DFT results

cubic InP (F-43m), Si_In–H_i pair, charge +1, spin 1/2, about C3v symmetry, nucleus: Si with 1 H at 1.75 Å and 3 P at 2.27 Å, part of the defect, 3.33 Å from the atom with the most spin
functional: PBEsol on HSE06 geometries
remark: this charge is never the stable one; the isotropic part lacks core polarization
isotropic ²⁹Si hyperfine parameter A_iso: -336 MHz
²⁹Si anisotropic hyperfine parameter b (with A∥ = a + 2b): -38.0 MHz

Co(0001) (clean surface), ordered monolayer of the alcohol C10H5F17O (R-OH → RO* + ½ H2, R = 1H,1H,2H,2H-perfluorodecyl), 3.81 molecules per nm², 2 per cell
functional: BEEF-vdW on rev-vdW-DF2 geometries
remark: this kind of calculation missed its lab check; such changes were mostly too negative
change in work function after coating (Δφ): 0.47 eV

bare, unpassivated (001) surface of the C54 polymorph of TiSi2, N atom (in C8H24N4Ta; bonded to 2 C and Ta, and to Ti of the surface; one of 2 alike) of reacted Ta(NMe2)5 (split into C8H24N4Ta (on Si and Ti) and C2H6N (on Ti)), coverage 0.64 per nm²
functional: RPBE ΔSCF on r2SCAN+rVV10 geometries
remark: not checked against measurements; the thin slab distorts; the surface is metastable, as it has a lower form; other products may be lower
core-level N 1s binding-energy shift (relative to N bonded to 2 C and Ta in gaseous Ta(NMe2)5, a mean over 5 such atoms, after adding the adsorbate-free surface's work function): -0.91 eV

GaAlAs2 (P-4m2) with Si on 6.25% of the Ga sites (6.8×10²⁰ cm⁻³), ordered alloy, periodic array of neutral dopants, at the undoped r2SCAN lattice, no spin-orbit coupling
functional: LAK on r2SCAN geometries
remark: not checked against measurements
computed band gap Eg of the undoped host: 1.811 eV

otherwise Cl-passivated Ge(001)-2×1 surface, reaction NH3(g) → NH2* + H* (dissociative adsorption) at the two atoms of one dimer (bare Ge and bare Ge), 2.56 nm² cell
functional: r2SCAN+rVV10
TS distance between the N and Ge atoms that become bonded: 1.92 Å
TS distance between the H and Ge atoms that become bonded: 1.73 Å
TS bond length of the N–H bond that is cleaved: 1.60 Å
lower bound on the imaginary mode frequency at the first-order saddle point: 1153 cm^-1

hafnon (HfO4Si), diffusion of O-site S via O vacancies, path: the lowest for long-range travel, charge 0
functional: HSE06
remark: not checked against measurements
migration energy: 4.11 eV
migration volume (positive if pressure raises the barrier): 4.1 Å³
strain derivative of the migration barrier for biaxial strain in the (001) plane (tensile positive): -175 meV/%
lower limit over orientations of the slope of hopping barrier versus tensile strain, uniaxial loading along [100]: -256 meV/%
(∂Em/∂ε)_max over orientations, uniaxial stress along [100], tension positive: 90 meV/%

GaAs(110) surface without adsorbates, reaction AsH3(g) → AsH2* + H* (dissociative adsorption; AsH2 goes to the Ga atom and H to the Bi atom) at two bonded surface atoms (bare Ga and bare Bi), 1.35 nm² cell
functional: r2SCAN+rVV10
ZPE correction to the activation barrier, relative to the adsorbed state: -0.10 eV
ΔE_ZPE of the TS with respect to the separated reactants: -0.03 eV
ZPE(adsorbed state before reaction) − ZPE(separated reactants): 0.06 eV
ΔE_ZPE of the product state, referenced to the separated reactants: 0.00 eV

outward migration of atomic fluorine at the silicon-terminated (10-12) surface of TaSi2, the most weakly bound atom of an adsorbed layer of 9.8 F atoms/nm² (10 per cell), with the others left on the surface, from its most stable site 2.15 to 4.3 Å deep to that up to 2.15 Å deep
functional: rev-vdW-DF2
remark: not checked against measurements; the layer reconstructs the surface, and other reconstructions may be lower; metastable, as a structure with a displaced host atom lies lower; the saddle leads to a state with a displaced host atom; not the effective barrier, as the route passes a lower minimum that would trap the atom
energy of the saddle point relative to the starting site, without zero-point energy: 0.80 eV

a-SiO2 (4.1 OH/nm²), band of the wag of CH2 bonded to C and Si (one mode per cell) at the reacting site after the step O-H* + O-Si(nPr)Cl2* → (O)2Si(nPr)Cl* + HCl (earlier: Si(nPr)Cl3 binds at O-H and loses Cl as HCl), 1.5 nm² cell
functional: rev-vdW-DF2
remark: such values missed their lab check in r2SCAN+rVV10; one small patch, and a learned potential made the glass; the product may have lower forms
harmonic frequency: 1199 cm^-1

MoC (P-6m2), dissolved Ga, rich limits set by the pure elements or spontaneous vacancies, ignoring other compounds
functional: optB86b-vdW on r2SCAN geometries
remark: the same calculation in r2SCAN missed its lab check; this route is in doubt
Q (V_Mo mechanism, equilibrium, Mo-rich, from the most stable site): 8.40 eV
activation energy for Mo-vacancy-mediated diffusion at equilibrium under C-rich conditions, referenced to the most stable site: 7.95 eV

CoH(PF3) adsorbed on Co/Si-terminated CoSi2(110)
functional: rev-vdW-DF2
remark: this method missed its lab check
ΔE_form (ref. Co(s), HF(g), PH3(g), H2(g)): -3.42 eV

amorphous ternary oxide containing indium and gallium in a mole ratio of 2 to 1, In atom (bonded to 5 O; 2.83 Å from the defect) at interstitial H (charge -1; as a hydroxyl; nearest metals In at 2.6 Å, In at 2.6 Å, In at 2.8 Å, In at 2.9 Å and In at 3.3 Å)
functional: r²SCAN
remark: such values missed their lab check, which had only other elements; a learned potential made the glass; metals trap two of the electrons, and in HSE06 such forms are almost never as stable as charge +1
C_Q (e²qQ/h) of ¹¹⁵In: 152 MHz
electric field gradient asymmetry parameter: 0.51